Computed values

With rev-vdW-DF2, we obtain for a 2D sheet of AgHS [Aem2, No. 39] (2-layer stack) a theoretical direct band gap of 2.062 eV.